Computed values

We ran DFT-PBEsol on lead replacing boron (Pb_B) in CuBC4N4 (copper(I) tetracyanoborate) (P-43m, cubic) (1 of 4 replaced) and found that its average distance from the dopant site to its 4 nearest neighbors is 2.381 Å and its volume change per atom is 8.333 %.
When a (100)-oriented film of Ga1 In1 N2 (t_film ≈ 8 Å, surface ∥ parent {11-20}_hex, Sc replacing the outermost In) is calculated with DFT-PBEsol, the CBM depth below vacuum is 3.24 eV.
We ran r²SCAN+D3(BJ) on a sheet of Lu2SnCl2 (P-3m1) (1 layer) and found that its D(E) averaged from about 0.2 eV below to about 0.2 eV above EF is 0.191 states/eV per atom.
When silicon replacing bismuth (Si_Bi) in Bi2 Ca1 Li2 Na2 (R-3m, rhombohedral) (1 of 8 replaced) is calculated with DFT-PBEsol, the ΔE_sub is 1.87 eV.
We ran SCAN+rVV10 on As1 Cs1 H2(010) (Cm, monoclinic) (t_film = 14.8 Å) and found that its calculated electronic band gap is 2.06 eV.
We ran DFT-r2SCAN on zinc replacing aluminum (Zn_Al) (site 1 of 2) in Al3 N8 Sc5 (P2/m, monoclinic) (1 of 6 replaced) and found that its a-axis lattice constant is 6.135 Å, its lattice parameter b is 3.086 Å, its unit-cell parameter c is 8.760 Å, its average distance from the dopant site to its 6 nearest neighbors is 2.225 Å and its volume change per atom is 1.099 %.
We ran PET-OMat-S+D3(BJ) (machine-learned potential) on indium replacing tungsten (In_W) in Mo3 Se7 Te1 W1 (P3m1, trigonal) (1 of 4 replaced) and found that its ΔE_sub is 3.58 eV.
We ran PET-OMat-S (machine-learned potential) on a neutral calcium vacancy defect (Vac_Ca) in Al3 Ca2 Ga5 (P-4m2, tetragonal) (supercell size: 30 atoms, reference: pure elements) and found that its defect formation energy is 2.20 eV.